Within DFT (r2SCAN), Sr2Pd9Al16 in Immm is found to have a cell volume per atom of 17 Å³ per atom.
Within DFT (r2SCAN), Co5 Ti4 Y1 in P4/mmm is found to have a volume dependence of the magnetic moment, ∂ln m/∂ln V of 1.84 and a bulk modulus of 138 GPa.
Ir2 La3 Zn9 in Immm was studied in DFT (r2SCAN), where its Drude plasma frequency equals 2.97 eV, its rms electron group velocity at EF equals 3.29 ×10⁵ m/s, its ρ·λ equals 20.5 ×10⁻¹⁶ Ω m², its smallest principal plasma frequency equals 2.56 eV, its highest plasma frequency ωp in any direction equals 3.48 eV and its product of resistivity and electron mean free path along the most favourable axis equals 15.9 ×10⁻¹⁶ Ω m².
Within DFT (r2SCAN), Ag1 In4 Pt1 in P4/mmm is found to have a resistivity–mean free path product along the worst axis of 12.3 ×10⁻¹⁶ Ω m².
Within DFT (r2SCAN), Be2 Ni3 Y1 in P6/mmm is found to have a formation energy from the elements of -0.5 eV atom⁻¹.
B1 Na1 O4 Si1 in P63 was studied in r²SCAN shifted to the HSE06 gap, where its ordinary refractive index at 589 nm equals 1.58 and its refractive index nc at 589 nm equals 1.57. In the lab, B1 Na1 O4 Si1 (isometric) shows a refractive index of 1.572 (at 589 nm).
C6H8GdNO9S in P-1 was studied in r²SCAN+rVV10, where its elastic constant C24 equals 1.9 GPa, its elastic constant C25 equals -0.7 GPa, its elastic constant C26 equals -4.6 GPa, its elastic constant C34 equals 5.3 GPa, its elastic constant C35 equals 0.3 GPa and its elastic constant C36 equals -1.1 GPa.
Ba3 Fe2 O8 in C2/m was studied in r²SCAN+U, where its separation of the two highest valence bands in the VBM spin channel equals 0.99 eV.
Al1 Ba2 Bi1 O6 in R-3m was studied in DFT (r2SCAN), where its principal component of the electric field gradient at the bismuth site equals -5.08 ×10²¹ V/m², its EFG asymmetry parameter η at the Bi site equals 0.00, its Bi quadrupolar coupling magnitude equals 51.8 MHz and its highest Bi NQR frequency equals 8.63 MHz.
Ba1 Co1 Dy2 O5 in Immm was studied in r²SCAN+U, where its average atomic basin volume of barium from Bader analysis equals 23.1 Å^3, its average atomic basin volume of dysprosium from Bader analysis equals 13.3 Å^3, its average atomic basin volume of cobalt from Bader analysis equals 8.7 Å^3 and its average atomic basin volume of oxygen from Bader analysis equals 13.1 Å^3.
K4TlNp3O12 in Im-3m was studied in r²SCAN+U, where its average atomic basin volume of potassium from Bader analysis equals 18.7 Å^3, its average atomic basin volume of thallium from Bader analysis equals 18.8 Å^3, its average atomic basin volume of neptunium from Bader analysis equals 14.1 Å^3 and its average atomic basin volume of oxygen from Bader analysis equals 15.2 Å^3.
B1 Se5 Y6 in C2/m was studied in DFT (r2SCAN), where its volume-normalised absorption cross-section of a small spherical particle in water over 400–700 nm equals 18 μm²/μm³ and its volume-normalised absorption cross-section of a small spherical particle in water over 700–1350 nm equals 19 μm²/μm³.
Within DFT (r2SCAN), LaAg5F8 in I-4m2 is found to have a compression modulus of 75 GPa.
Within r²SCAN+rVV10, Ba1 In2 P2 in P63/mmc is found to have an electron DOS effective mass of 0.64 m_0, an electron effective density of states (Nc) at room temperature of 1.3e+19 cm⁻³, an energy distance from the lowest conduction band to the next of 0.00 eV, a hole eff. mass of 0.17 m_0, a hole DOS mass mdh of 0.23 m_0 and a 300 K effective density of valence-band states NV of 2.8e+18 cm⁻³.
Al8 Ca3 La1 in P3m1 was studied in DFT (r2SCAN), where its avg. Im ε_inter for λ from 800 to 2500 nm equals 47.
Au1 Sn2 Zr1 in P4/mmm was studied in DFT (r2SCAN), where its lightness in the CIE L*a*b* color space equals 82, its color coordinate a* equals -3, its b* (CIELAB color) equals 2 and its metric chroma C*ab equals 4.